[rev-vdW-DF2] α-cristobalite SiO2(101) with a single-silanol density of 4.9 nm⁻², band of the Si-O stretch of OH bonded to Si (mixed with the bend of OH bonded to Si; motion of the slab's own bonds; the higher in wavenumber of 2 such; 4 modes per cell), 1.6 nm² cell (remark: not checked against measurements): surface-normal component of the infrared intensity per cell = 40 km/mol